First-principles data

BaTiO₃ (perovskite) with vacancy concentrations of 1/8 V_Ba and 1/8 V_O per formula unit, minimum-energy configuration among those sampled, fully optimized, Cm symmetry, a ≤ b ≤ c in pseudocubic notation; LDA (remark: not checked against measurements); lattice parameter along the a axis: 3.906 Å; lattice parameter b: 3.906 Å; cell parameter along the c axis: 4.003 Å; cell volume divided by the number of formula units: 61.07 Å3; mean octahedron–anion–octahedron bond angle: 170.4 degrees; maximum angular distortion of the unit cell from 90°: 0.1 degrees
oxygen vacancy near the a-Al₂O₃/a-SiO₂ interface, z = 4.1 Å into a-Al₂O₃ (z = 0 at interface 2), bonding neighbors: 3 Al; HSE06 (remark: one site in one model); total spin moment in charge state +2: 0.00 Bohr magnetons; shortest distance between Al atoms on opposite sides of the vacancy, charge state +2: 3.21 Å
Ga₂O₃ (amorphous), O atom (bonded to 3 Ga at 1.88 to 1.92 Å) (the higher in coupling of 2 such), quenched structure 2, no defects; r²SCAN with semicore states (remark: such values missed their lab check; a learned potential made the glass); C_Q(¹⁷O): 5.46 MHz
a Ga dangling bond (backed by three N) near the interface of Al2O3 on Al0.25Ga0.75N(0001), 0.9 Å into the Al0.25Ga0.75N from interface 1, the Ga face, (0001), of Al0.25Ga0.75N against Al2O3, total charge 0, reaction: Ga-H + H2O → Ga-OH + H2; r²SCAN + transition-state theory with a kT/h prefactor (remark: one path at one site in one model; not checked against measurements); decadic logarithm of the forward rate constant in 1/s, corrected for zero-point energy, at 125 °C: 5.3; decadic logarithm of the forward rate constant in 1/s, corrected for zero-point energy, at 400 °C: 8.7